{"compound": "amorphous InGaZnO_x (In/Ga/Zn molar ratio 2/3/1)", "system": "Ga atom (bonded to 4 O at 1.81 to 1.88 Å), pristine, quenched model 6", "method": "LAK on r²SCAN geometries", "remark": "such values missed their lab check; a learned potential made the glass", "C_Q (e²qQ/h) of ⁷¹Ga [MHz]": 10.5}
{"compound": "ZnInGaO4", "space_group": "R3m", "system": "Ca on In's site, ordered model, charge -1", "method": "HSE06 (partly with r²SCAN force constants) + T-matrix", "remark": "not checked against measurements; the defect's scattering is probably a little low; a charged defect's resonance can depend on the cell's size; the real, disordered material conducts heat much less well", "lowest resonance frequency of phonon scattering from scattering phase shifts, sharp and broad resonances alike [THz]": 3.2}
{"compound": "MgZnO2:Ga (space group Pmc2₁) with Ga substituting 12.5% of Zn, [Ga_Zn] = 2.6×10²¹ cm⁻³", "system": "neutral dopants arranged periodically in an ordered alloy, fixed undoped r2SCAN cell, without spin-orbit interaction", "method": "LAK on r²SCAN geometries", "remark": "not checked against measurements", "Fermi level relative to the conduction band minimum [eV]": 1.542}
{"compound": "H/Ru(0001) (1 ML, fcc hollow)", "system": "surface Ru atom (bonded to 3 H and 9 Ru, and to Al of the adsorbate; 0.1 Å above the adsorbate-free surface's top heavy atom) beside intact adsorbed AlMeCl2, coverage 0.99 × 10¹⁴ cm⁻²", "method": "r²SCAN on r²SCAN+rVV10 geometries", "atoms-in-molecules (AIM) charge on Ru in the ground state [e]": 0.00, "Bader charge on core-ionised Ru, counting the hole's positive charge [e]": -0.29}
{"compound": "β-SiC", "system": "Si antisite on the C site, 3C polytype, charge +1, spin 1/2, about Cs symmetry, nucleus: Si with 3 C at 1.87 to 1.88 Å and 1 Si at 2.16 Å, 2.16 Å from the atom with the most spin", "method": "r²SCAN on HSE06 geometries", "local spin population from Voronoi analysis [electrons]": 0.005}
{"compound": "reaction TiCpCl3* → TiCl3* + (Cp)* on Si-terminated C54-TiSi2(111) precovered with 3.7 N(CH3)2 per nm²", "system": "cell cross-section 1.36 nm^2", "method": "optB88-vdW//rev-vdW-DF2", "remark": "the same calculation in rev-vdW-DF2 missed its lab check on clean surfaces' barriers; the surface itself rearranges; the layer rearranges into a higher form than its reference, and a lower one may exist; a lower path may have been missed; only an estimate, as no saddle converged", "forward barrier E_a,fwd, referenced to the adsorbed reactant [eV]": 3.19, "E_TS − E(gas-phase reactant) [eV]": 2.34}
{"compound": "Si(001)–HfO2 interface", "system": "Hf atom (bonded to 5 O at 1.99 to 2.24 Å; 2.1 Å from the defect's centre; 3.0 Å into the amorphous HfO2 from the interface) at an O vacancy (charge 0; 3.2 Å into the amorphous HfO2 from the interface) in a stack", "method": "hybrid DFT (HSE06)", "remark": "one small model of the interface", "ground-state IAO charge of Hf [e]": 1.26}
{"compound": "TaN", "space_group": "P-6m2", "system": "vacancy-assisted Fe migration, on the N sublattice, in a pair with one N vacancy", "method": "DFT (r2SCAN)", "net atomic charge of Fe from Bader analysis, lowest-energy state [e]": -1.24, "μ(Fe) in the lowest-energy state [μ_B]": 0, "defect relaxation volume in the ground state [Å3]": 9.7, "closest Fe-N contact in the lowest-energy structure [Å]": 2.09, "closest Fe-Ta contact in the lowest-energy structure [Å]": 2.20}
{"compound": "SiH2Cl2 adsorbed on Si-terminated TaSi2(10-12) precovered with 6.5 I per nm²", "system": "1.53 nm² cell", "method": "rev-vdW-DF2", "remark": "the surface itself rearranges; an adsorbed state may be short-lived; it may split as it lands; the search may have missed a lower arrangement of the layer", "net adsorbate charge (Bader partitioning of the electron density) [e]": -0.02, "adsorption-induced work function shift Δφ [eV]": -0.10, "highest-frequency harmonic mode of the adsorbate [cm-1]": 2217}
{"compound": "Br⁻ coordination to aqueous [Mn(H2O)6]²⁺ forming [MnBr(H2O)5]⁺ and releasing H2O", "method": "ωB97M-V/C-PCM//B3LYP-D4 with no outer waters", "remark": "the same calculation in ωB97M-V/SMD missed its lab check", "log₁₀ K_bind (25 °C)": 5.5}
{"compound": "adsorbate-free Mo(110)", "system": "band of the rock of CH3 bonded to Mo and Si (mixed with the rock of CH3 bonded to Si; the higher in wavenumber of 2 such; one mode per cell) at the reacting site before the step F* + SiMe3* → SiMe3F (earlier: SiMe3F dissociates at its bond to F), supercell cross-section 1.1 nm²", "method": "rev-vdW-DF2", "remark": "such values missed their lab check in r2SCAN+rVV10", "ν̃_harm [cm-1]": 823}
{"compound": "beta-Si3N4", "system": "P at the N position, Wyckoff 6h N site, charge state -2, off-centre P, phonon–carrier scattering neglected, n_d = 1×10²⁰ cm⁻³", "method": "PBEsol (partly with r²SCAN force constants) + T-matrix and Boltzmann transport", "remark": "the same calculation in r2SCAN missed its lab check on dopants that give free carriers; the defect's scattering is probably a little low; this method makes the pure crystal's conductivity far too high", "phonon thermal conductivity normal to the c-axis at 300 K [W/(m K)]": 55.4, "lattice thermal conductivity along the c axis at 300 K [W/(m K)]": 89.5}